DFT results

La2Pt3GaSi4 in C222, Ba atom occupying a La lattice site, 1 in 6 by DFT-r2SCAN → substitutional energy 1.65 eV
Hf3Pt2NiAl3 in P-62m by DFT-r2SCAN → V/N 16.8 Å3/atom
ordered Sc0.5In0.5N(11-20) in P3m1, 3.6 Å film by r2SCAN+D3(BJ)-ATM → EA 2.94 eV
Sr6Te5Se in C2/m by DFT-HSE06 → V/N 36.4 Å3/atom